First-principles data

InGaZnO₄ with an amorphous structure, In atom (bonded to 6 O; 2.97 Å from the defect) at interstitial H (charge +1; as a hydroxyl; nearest metals Zn at 2.5 Å, In at 2.6 Å, Ga at 3.0 Å, In at 3.0 Å and In at 3.2 Å) / r²SCAN (remark: not checked against measurements; a learned potential made the glass; includes a lasting rearrangement of the glass; without the cell's charged background, about 0.2 eV higher per unit of positive charge; with the core hole its sign may differ) / initial-state In 1s binding-energy shift (relative to its element's mean in the defect-free film) 0.00 eV / initial-state In 1s binding-energy shift (relative to the same atom without the defect) -0.14 eV
amorphous In-Ga-Zn oxide (In:Ga:Zn = 3:1:2), In atom (bonded to 5 O; 3.54 Å from the defect) at interstitial H (charge -1; as H on metal; nearest metals Ga at 1.6 Å, In at 2.2 Å, Zn at 3.2 Å, Zn at 3.3 Å and Zn at 3.3 Å) / r²SCAN (remark: not checked against measurements; a learned potential made the glass; usually not the lowest form at this charge; without the cell's charged background, about 0.2 eV higher per unit of positive charge; with the core hole its sign may differ) / initial-state In 1s binding-energy shift (relative to its element's mean in the defect-free film) -0.18 eV / initial-state In 1s binding-energy shift (relative to the same atom without the defect) -0.18 eV